Q: What does r2SCAN+D3(BJ) give for Bi3S3O2 (space group I4/mmm) (+3% uniaxial strain along [100]) (remark: without LO-TO splitting)?
A: The top zone-centre optical mode is 528 1/cm.

Task: estimate the rigid-ion Morse (force field) result for monoclinic Sr5MgO6 (space group C2/m, monoclinic) (remark: without LO-TO splitting).
Answer: top zone-centre optical mode 505 1/cm

Q: What does HSE06 give for rhombohedral ordered In0.8Al0.2P0.2As0.8 (space group R3m, rhombohedral) (ε_[11-20] = -2%, uniaxial)?
A: The lowest Γ-point phonon frequency excluding acoustic modes (imaginary reported as negative) is 35.47 1/cm.

Q: What does TASK give for trigonal ordered Hg0.25Cd0.75Se0.25Te0.75 (space group P3m1, trigonal)?
A: The calculated lowest direct bandgap is 0.957 eV.